Computed values

1. Ru(CH2C(CH)CH2) adsorbed on Ru(0001) precovered with 11.8 O per nm², A = 1.02 nm²: optB88-vdW//rev-vdW-DF2 (remark: the same calculation in rev-vdW-DF2 missed its lab check on clean surfaces; it binds differently on the clean surface) change in adsorption energy from the clean surface (positive if weaker) 2.13 eV
2. Rh(CH3C(O)CHC(CH2)O)(acac)2 adsorbed on Rh(111) precovered with 15.9 Si per nm², 1.57 nm² cell, acac: acetylacetonate: rev-vdW-DF2 (remark: this method missed its lab check on clean surfaces; it binds differently on the clean surface) change in adsorption energy from the clean surface (positive if weaker) 1.00 eV